First-principles data

RPBE on rescaled rev-vdW-DF2 geometries gives the Sc_Ta defect 4.2 Å beneath the Si-terminated (10-12) surface of TaSi<sub>2</sub> (remark: the same calculation in rev-vdW-DF2 missed its lab check on pure metals) a substitution energy (Sc taken from solid Sc, Ta returned to solid Ta) of 0.53 eV.
PBEsol on r2SCAN geometries gives V substituting for Ti in amorphous Ti<sub>35</sub>Al<sub>15</sub>N<sub>50</sub> (average over sites) (remark: not checked against measurements; a learned potential made the glass) a substitution energy (against bulk V and bulk Ti) of 1.20 eV.